DFT results

[the learned potential PET-MAD (on structures that it relaxed and DFT didn't)] NaCaAlF6 (P-6c2), ion: Ca, by: vacancy: calcium vacancy migration energy Em (machine-learning interatomic potential) = 1.12 eV, Em(V_Ca) for 3D percolation (MLIP) = 1.60 eV